Compound & Space group & System & Method & Remark & Result \\
\hline
tetragonal BaAu$_{2}$Si & I4$_{1}$/amd & (110) facet, 3.8 Å slab & r2SCAN & - & ionization potential 3.46 eV \\
Cs2CdGeS3O & P1 & - & MACE-MPA-0 (machine-learned potential) & - & formation energy -1.03 eV per atom \\
hexagonal Ti$_{3}$Fe$_{3}$As$_{2}$P & P$\bar{6}$ & - & PBEsol & - & volume 12.8 Å³ per atom \\
hexagonal V$_{3}$Se$_{4}$ & P6$_{3}$/m & (0001) facet, 5.0 Å slab & r2SCAN & - & work function 4.80 eV \\
LaSc3Al8 & Cm & neutral Sc vacancy (next to 12 Al and 4 Sc), 36-atom cell, from the pure elements & PET-MAD-S 1.6 (machine-learned potential) & - & formation energy 2.51 eV \\
tetragonal Ga$_{2}$Sn$_{2}$Bi & P4/mbm & (100) facet, 8.6 Å slab & r2SCAN & - & computed band gap 0.00 eV \\
cubic stannous telluride & - & Ti-on-Sn substitution, on 1 of 16 sublattice sites & r2SCAN & - & net spin moment of the cell 2 μB; largest spin moment on one atom 1.757 μB \\
tetragonal SrAgAl$_{6}$ & P4/mmm & Zn-on-Ag substitution, on 1 of 4 sublattice sites & PBEsol & - & density of states within about 0.4 eV of the Fermi level 0.273 states/eV per atom \\
GdAg2 & I4/mmm & (101) surface, 13.7 Å film & HSE06 & - & net magnetic moment 2.48 μB per atom \\
orthorhombic CsLa$_{2}$CuSe$_{4}$ & Cmcm & neutral La vacancy, 32-atom simulation cell & PBEsol & doubtful: the moment doesn't fit the electron count, so bands are partly filled on this k-mesh & net spin moment of the cell 1.621 μB; largest spin moment on one atom 0.186 μB \\
tetragonal Cu$_{3}$SbTe$_{4}$ & I$\bar{4}$2m & - & SG4 & doubtful: it includes the strain energy of another functional's geometry & formation energy 0.01 eV per atom \\
Ti$_{2}$InN MAX phase & - & (10$\bar{1}$0) facet, 5.3 Å slab & LDA & - & work function 4.11 eV \\
monoclinic SnNi$_{2}$Se$_{2}$S & C2/m & - & LDA & - & density of states within about 0.4 eV of the Fermi level 0.543 states/eV per atom \\
VMo & Pm-3m & (110) surface, 8.6 Å film & PBEsol & - & density of states within about 0.2 eV of the Fermi level 0.951 states/eV per atom \\
tetragonal Mo$_{10}$CuRhAl$_{4}$ & I$\bar{4}$2m & - & PET-OMAD-S (machine-learned potential) & - & bulk modulus 220 GPa \\
LiCaSb & Pnma & (001) surface, 16.4 Å film & r2SCAN & - & computed smallest direct gap 1.166 eV \\
rhombohedral Ga$_{2}$ScAlO$_{6}$ & R3 & - & HSE06 & - & formation energy -2.69 eV per atom \\
In5Cl3I2 & C2/m & (100) surface, 19.0 Å film & HSE06 & - & mean distance to the nearest neighbour 2.957 Å; distance between the film's outermost nuclei 18.31 Å; shortest distance between two atoms 2.767 Å \\
monoclinic Ca$_{2}$Pt$_{2}$In$_{3}$Ga & Cm & Hf-on-Ca substitution (next to 3 Ga, 7 In and 3 Pt), on 1 of 8 sublattice sites & HSE06 & - & substitution energy 1.03 eV \\
hexagonal Sn$_{2}$GeSi & P$\bar{6}$m2 & neutral Li interstitial, 32-atom supercell, elemental reference states & PET-OMat-S (machine-learned potential) & - & formation energy -0.37 eV \\
monoclinic TaW$_{2}$ & C2/m & - & r2SCAN & - & volume 16.5 Å³ per atom \\
monoclinic Cu$_{2}$Ag$_{2}$TiTe$_{4}$ & C2 & - & HSE06 & - & volume 26.8 Å³ per atom \\
TiMoC & R3m & neutral C vacancy (site 2 of 2), 24-atom cell & r2SCAN & - & density of states within about 0.4 eV of the Fermi level 0.694 states/eV per atom \\
orthorhombic InAl$_{3}$As$_{4}$ & I2$_{1}$2$_{1}$2$_{1}$ & neutral As vacancy (next to 3 Al and 1 In), 32-atom supercell, elemental reference states & PBEsol & - & formation energy 3.23 eV \\
hexagonal Ti$_{2}$Pd$_{2}$InGa & P$\bar{6}$m2 & neutral Ga antisite on the In site, 36-atom simulation cell & r2SCAN+SOC & - & density of states within about 0.4 eV of the Fermi level 0.689 states/eV per atom \\
RaSnF6 & R-3, No. 148 & (11-20) facet, t_film = 7.6 Å & PBEsol & - & surface energy 0.20 J/m² \\
SrHfV2O8 & P-3m1 & neutral O vacancy (1-fold site), 36-atom cell, from the pure elements & r2SCAN+D3(BJ)-ATM & - & formation energy 4.83 eV \\
UCuPO & P4/nmm & (100) surface, 7.4 Å film & r2SCAN & - & work function 3.70 eV \\
orthorhombic Sr$_{2}$CaIr & Pnma & (010) facet, 14.5 Å slab & PBEsol & - & surface energy 0.45 J/m² \\
orthorhombic La$_{3}$TiAl$_{2}$O$_{9}$ & Cmmm & neutral Al vacancy, 30-atom simulation cell & r2SCAN+D3(BJ)-ATM & - & density of states within about 0.4 eV of the Fermi level 0.074 states/eV per atom; spin polarisation near the Fermi level -28.20 %; net spin moment of the cell 1 μB; largest spin moment on one atom 0.578 μB \\
monoclinic Ba$_{2}$Ni$_{2}$Si$_{3}$Ge & Pm & - & PBEsol & - & density of states within about 0.4 eV of the Fermi level 0.601 states/eV per atom; energy of mixing from BaNiGe2 and BaNiSi2 in the Cmcm structure -11.05 meV/atom \\
tetragonal NpGe$_{3}$ & P4/mmm & - & r2SCAN & - & density of states within about 0.4 eV of the Fermi level 0.638 states/eV per atom; largest spin moment on one atom 3.360 μB \\